Computed values

[HSE06 on r2SCAN geometries] amorphous Ga-Zn mixed oxide with a molar Ga-to-Zn ratio of 1:2, Ga atom (neighbours O at 1.87, 1.89 and 1.91 Å; H at 1.52 Å; nearest metal Zn at 2.87 Å; 1.52 Å from the defect) at interstitial H (charge -1; as H on metal; nearest metals Ga at 1.5 Å, Ga at 2.6 Å, Zn at 2.9 Å, Zn at 3.0 Å and Ga at 3.1 Å) (remark: such values missed their lab check; a learned potential made the glass; usually not the lowest form at this charge; includes a lasting rearrangement of the glass): quadrupole coupling C_Q of ⁷¹Ga = -31.4 MHz, field-gradient asymmetry η = 0.66
[LAK on r2SCAN geometries] amorphous In-Ga mixed oxide with a molar In-to-Ga ratio of 1:2, Ga atom (neighbours O at 1.85, 1.87 and 1.88 Å; H at 1.60 Å; nearest metal Ga at 3.06 Å; 1.6 Å from the defect) at an O vacancy holding one H (charge +1; as H on metal; the missing O was bonded to 1 In and 2 Ga; nearest metals Ga at 1.8 Å, Ga at 1.9 Å, In at 2.1 Å, Ga at 3.0 Å and Ga at 3.3 Å) (remark: such values missed their lab check; a learned potential made the glass): quadrupole coupling C_Q of ⁷¹Ga = 16.3 MHz, field-gradient asymmetry η = 0.56
[r2SCAN with semicore states] amorphous oxide with a metal composition of In:Ga:Zn = 3:2:1, Ga atom (bonded to 4 O at 1.83 to 1.93 Å), defect-free, melt-quenched sample 3 (remark: such values missed their lab check; a learned potential made the glass): quadrupole coupling C_Q of ⁷¹Ga = 23.3 MHz
[r2SCAN with semicore states] amorphous Ga-Zn oxide (Ga:Zn = 2:1), Ga atom (bonded to 4 O at 1.81 to 1.90 Å) (the lower in coupling of 2 such), defect-free, quenched sample 4 (remark: such values missed their lab check; a learned potential made the glass): quadrupole coupling C_Q of ⁷¹Ga = -16.8 MHz
[HSE06 on r2SCAN geometries] glassy Ga2O3, Ga atom (bonded to 4 O; 2.66 Å from the defect) at interstitial H (charge -1; as a hydroxyl; nearest metals Ga at 2.4 Å, Ga at 2.5 Å, Ga at 2.7 Å, Ga at 2.7 Å and Ga at 2.8 Å) (remark: such values missed their lab check; a learned potential made the glass; metals trap two of the electrons): quadrupole coupling C_Q of ⁷¹Ga = -15.2 MHz
[LAK on r2SCAN geometries] amorphous Ga-Zn oxide (Ga:Zn = 5:1), Ga atom (bonded to 4 O at 1.83 to 1.85 Å) (the lower in coupling of 2 such), defect-free, quenched sample 6 (remark: such values missed their lab check; a learned potential made the glass; the sign means little, as η is near 1): quadrupole coupling C_Q of ⁷¹Ga = -12.7 MHz
[HSE06 on r2SCAN geometries] amorphous In-Ga-Zn oxide (In:Ga:Zn = 1:4:1), Ga atom (bonded to 5 O; 3.94 Å from the defect) at an O vacancy holding one H (charge -1; as H on metal; the missing O was bonded to 2 Ga and 1 Zn; nearest metals Zn at 1.6 Å, Ga at 1.7 Å, Ga at 1.9 Å, Ga at 3.2 Å and Ga at 3.2 Å) (remark: such values missed their lab check; a learned potential made the glass; metals trap two of the electrons, and in HSE06 such forms are almost never as stable as charge +1): quadrupole coupling C_Q of ⁷¹Ga = 10.3 MHz
[LAK on r2SCAN geometries] amorphous Ga-Zn mixed oxide with a molar Ga-to-Zn ratio of 1:1, Ga atom (bonded to 4 O; 3.28 Å from the defect) at interstitial H (charge -1; as H on metal; nearest metals Zn at 1.7 Å, Zn at 1.7 Å, Zn at 3.2 Å, Ga at 3.3 Å and Ga at 3.3 Å) (remark: such values missed their lab check; a learned potential made the glass; usually not the lowest form at this charge): quadrupole coupling C_Q of ⁷¹Ga = -22.3 MHz
[HSE06 on r2SCAN geometries] amorphous In-Ga oxide (In:Ga = 1:5), Ga atom (bonded to 4 O; 3.43 Å from the defect) at an O vacancy (charge 0; the missing O was bonded to 3 Ga; nearest metals Ga at 1.7 Å, Ga at 2.2 Å, Ga at 2.2 Å, Ga at 3.4 Å and Ga at 3.5 Å) (remark: such values missed their lab check; a learned potential made the glass; includes a lasting rearrangement of the glass; the sign means little, as η is near 1): quadrupole coupling C_Q of ⁷¹Ga = -14.1 MHz
[HSE06 on r2SCAN geometries] amorphous In-Ga-Zn oxide (In:Ga:Zn = 1:2:1), Ga atom (bonded to 4 O; 3.01 Å from the defect) at an O vacancy holding one H (charge +1; as H on metal; the missing O was bonded to 2 Ga and 1 Zn; nearest metals Ga at 1.7 Å, Zn at 2.2 Å, Ga at 2.9 Å, Ga at 3.0 Å and Zn at 3.3 Å) (remark: such values missed their lab check; a learned potential made the glass; includes a lasting rearrangement of the glass): quadrupole coupling C_Q of ⁷¹Ga = -21.4 MHz
[LAK on r2SCAN geometries] amorphous oxide with a metal composition of In:Ga:Zn = 2:3:1, Ga atom (bonded to 5 O; 3.92 Å from the defect) at interstitial H (charge +1; as a hydroxyl; nearest metals Ga at 2.4 Å, Ga at 2.5 Å, Ga at 2.6 Å, In at 2.8 Å and Zn at 2.8 Å) (remark: such values missed their lab check; a learned potential made the glass): quadrupole coupling C_Q of ⁷¹Ga = -23.1 MHz
[r²SCAN] amorphous In-Ga mixed oxide with a molar In-to-Ga ratio of 1:1, Ga atom (bonded to 4 O; 2.34 Å from the defect) at an O vacancy holding two H (charge +2; as one H on metal and a hydroxyl; the missing O was bonded to 3 In and 1 Ga; nearest metals In at 2.0 Å, In at 2.2 Å, Ga at 2.4 Å, In at 2.8 Å and In at 3.8 Å) (remark: such values missed their lab check; a learned potential made the glass): quadrupole coupling C_Q of ⁷¹Ga = -20.6 MHz, field-gradient asymmetry η = 0.35
[HSE06 on r2SCAN geometries] amorphous InGaZnO4 of low density (4.75 g/cm³), Ga atom (bonded to 4 O; 1.93 Å from the defect) at an O vacancy with one H 4.3 Å away (charge +1; as H on metal; the missing O was bonded to 2 In and 1 Ga; the metals nearest to the vacant site are Ga at 1.9 Å, In at 2.4 Å, In at 2.9 Å, Zn at 3.3 Å and Zn at 4.0 Å) (remark: such values missed their lab check; a learned potential made the glass): quadrupole coupling C_Q of ⁷¹Ga = 21.2 MHz